First-principles data

CdAl4P4Se [R3m]
functional: PBEsol
elastic Debye temperature: 404.1 K

CdAgCu [#107]
functional: SOGGA
volume: 15.7 Å³/atom